Computed values

- Pd3Se4 [R-3m, No. 166], neutral Se-on-Pd antisite (Se_Pd) (next to 6 Se), 28-atom supercell: rMS-RPBEl N(E) within ~0.4 eV of EF 0.412 states/eV per atom
- La8Pt2Ru3 [P-1, No. 2]: r2SCAN a 7.087 angstrom, cell parameter along the b axis 7.941 angstrom, unit-cell edge length c 8.737 angstrom